DFT results

Crystal; System; Functional; Remark; Result
cleavage of SiH* to H* + Si* on Mo(110) with a preadsorbed O adlayer of areal density 10.7 nm⁻²; lateral cell area: 1.12 nm²; harmonic transition-state theory on r2SCAN+rVV10//rev-vdW-DF2; "the same calculation in rev-vdW-DF2 missed its lab check on clean surfaces' barriers; the layer has a lower arrangement that the search missed; the barrier may be far too high, as the path may not begin at the reactant's lowest pose; the layer rearranges into a higher form than its reference, and a lower one may exist; the saddle is mainly another motion than the bond's breaking"; "log10(k_f/s⁻¹) at 200 °C 7.1; log10(k_f/s⁻¹) at 300 °C 8.2; log10(k_f/s⁻¹) at 400 °C 8.9"
cleavage of hydrogen from surface-bound SiHN(CH₃)₂, with SiN(CH₃)₂ and H both staying adsorbed, on tetragonal WSi₂(112) terminated by silicon; -; harmonic transition-state theory on optB88-vdW//rev-vdW-DF2; "the same calculation in rev-vdW-DF2 missed its lab check on barriers; the surface itself rearranges; the barrier may be too low, as DFT didn't follow the whole path"; "log10(k_f/s⁻¹) at 200 °C 5.4; log10(k_f/s⁻¹) at 300 °C 6.9; log10(k_f/s⁻¹) at 400 °C 8.0"
reaction Al(CH2CHCH2)(N(CH3)2)2* → Al(CH2CHCH2)(N(CH3)2)* + N(CH3)2* on Al/Rh-terminated RhAl(110); -; harmonic transition-state theory on rev-vdW-DF2; this method missed its lab check on barriers; "log10(k_f/s⁻¹) at 200 °C 5.0; log10(k_f/s⁻¹) at 300 °C 6.7; log10(k_f/s⁻¹) at 400 °C 7.8; log10(k_rev/s⁻¹) at 300 °C, per site at unit coverages 7.3; log10 of the reactive sticking probability at 300 °C 0.0"
surface decomposition of CH₂NH* to CH₂N* + H* on the Si termination of TaSi₂(101̄2); -; harmonic transition-state theory on optB88-vdW//rev-vdW-DF2; "the same calculation in rev-vdW-DF2 missed its lab check on barriers; the surface itself rearranges"; "log10(k_f/s⁻¹) at 200 °C 4.9; log10(k_f/s⁻¹) at 300 °C 6.4; log10(k_f/s⁻¹) at 400 °C 7.4; log10(k_rev/s⁻¹) at 300 °C, per site at unit coverages 3.2; log10 of the reactive sticking probability at 300 °C 0.0"